Calculated properties

1. FrPu<sub>2</sub>Cl<sub>7</sub> in Cmmm: r2SCAN+U 6d orbital population per Pu atom (occupied states) 1.8, 5f orbital population per Pu atom (occupied states) 5.2, centroid of the occupied Pu 5f PDOS (E<sub>VBM</sub> = 0) -0.57 eV, 3p orbital population per Cl atom (occupied states) 5.4, centroid of the occupied Cl 3p PDOS (E<sub>VBM</sub> = 0) -2.57 eV
2. Ti2V2Ir in I4/mmm: DFT-r2SCAN 3d orbital population per Ti atom (occupied states) 2.9, occupied Ti 3d band center relative to the Fermi level -2.03 eV, 3d orbital population per V atom (occupied states) 4.0, occupied V 3d band center relative to the Fermi level -1.44 eV, 5d orbital population per Ir atom (occupied states) 8.0, occupied Ir 5d band center relative to the Fermi level -3.71 eV
3. La4Al2S in C2/m: DFT-r2SCAN 3p orbital population per S atom (occupied states) 4.4, occupied S 3p band center relative to the Fermi level -4.37 eV
4. InGaS<sub>3</sub> in P1: r2SCAN+rVV10 3p orbital population per S atom (occupied states) 4.6, centroid of the occupied S 3p PDOS (E<sub>VBM</sub> = 0) -2.76 eV
5. V<sub>3</sub>Fe<sub>5</sub>B<sub>2</sub> in P4/mbm: DFT-r2SCAN 3d orbital population per V atom (occupied states) 3.9, occupied V 3d band center relative to the Fermi level -2.47 eV, 3d orbital population per Fe atom (occupied states) 6.9, occupied Fe 3d band center relative to the Fermi level -2.45 eV, 2p orbital population per B atom (occupied states) 2.8, occupied B 2p band center relative to the Fermi level -4.53 eV
6. CsAgYCl5 in C2/c: r2SCAN+rVV10 5p orbital population per Cs atom (occupied states) 6.0, centroid of the occupied Cs 5p PDOS (E<sub>VBM</sub> = 0) -6.62 eV, 4d orbital population per Ag atom (occupied states) 9.9, centroid of the occupied Ag 4d PDOS (E<sub>VBM</sub> = 0) -1.49 eV, 4d orbital population per Y atom (occupied states) 1.6, 3p orbital population per Cl atom (occupied states) 5.5
7. In<sub>2</sub>VCl<sub>2</sub>F<sub>2</sub> in C2/m: r2SCAN+U+rVV10 5s orbital population per In atom (occupied states) 1.7, centroid of the occupied In 5s PDOS (E<sub>VBM</sub> = 0) -2.99 eV, 5p orbital population per In atom (occupied states) 0.7, centroid of the occupied In 5p PDOS (E<sub>VBM</sub> = 0) -4.30 eV, 3d orbital population per V atom (occupied states) 3.5, centroid of the occupied V 3d PDOS (E<sub>VBM</sub> = 0) -0.89 eV
8. Sn2SbTe4 in Cmmm: r2SCAN+rVV10 5s orbital population per Sn atom (occupied states) 1.7, occupied Sn 5s band center relative to the Fermi level -6.46 eV, 5p orbital population per Sn atom (occupied states) 2.1, 5s orbital population per Sb atom (occupied states) 1.9, occupied Sb 5s band center relative to the Fermi level -8.71 eV, 5p orbital population per Sb atom (occupied states) 2.7
9. La<sub>3</sub>GaSi<sub>2</sub> in Pnma: DFT-r2SCAN 4p orbital population per Ga atom (occupied states) 2.1, occupied Ga 4p band center relative to the Fermi level -2.99 eV, 3p orbital population per Si atom (occupied states) 2.9, occupied Si 3p band center relative to the Fermi level -2.05 eV
10. ZnMn<sub>4</sub>N<sub>3</sub> in P6<sub>3</sub>/mmc: DFT-r2SCAN 3d orbital population per Zn atom (occupied states) 10, occupied Zn 3d band center relative to the Fermi level -7.46 eV, 3d orbital population per Mn atom (occupied states) 5.3, occupied Mn 3d band center relative to the Fermi level -3.60 eV, 2p orbital population per N atom (occupied states) 4.4, occupied N 2p band center relative to the Fermi level -5.36 eV
11. A-site-ordered perovskite Cu<sub>3</sub>Mn<sub>4</sub>O<sub>12</sub>Tm: r2SCAN+U 2p orbital population per O atom (occupied states) 5.0, occupied O 2p band center relative to the Fermi level -4.33 eV
12. Zr2B in R3m: DFT-r2SCAN 4d orbital population per Zr atom (occupied states) 3.0, occupied Zr 4d band center relative to the Fermi level -1.66 eV, 2p orbital population per B atom (occupied states) 2.5, occupied B 2p band center relative to the Fermi level -4.44 eV
13. Hf2AsP in R3m: DFT-r2SCAN 3p orbital population per P atom (occupied states) 3.7, occupied P 3p band center relative to the Fermi level -4.65 eV
14. alpha-Sb<sub>5</sub>O<sub>7</sub>I: r2SCAN+rVV10 5p orbital population per I atom (occupied states) 5.5, centroid of the occupied I 5p PDOS (E<sub>VBM</sub> = 0) -0.64 eV
15. Cs2Rb3TlBr6 in C2/m: r2SCAN+rVV10 6p orbital population per Tl atom (occupied states) 0.8, 4p orbital population per Br atom (occupied states) 5.7, centroid of the occupied Br 4p PDOS (E<sub>VBM</sub> = 0) -0.89 eV
16. Na<sub>3</sub>Ca<sub>3</sub>AlP<sub>4</sub> in P6<sub>3</sub>mc: DFT-r2SCAN 3p orbital population per Al atom (occupied states) 2.1, 3p orbital population per P atom (occupied states) 4.7, centroid of the occupied P 3p PDOS (E<sub>VBM</sub> = 0) -1.50 eV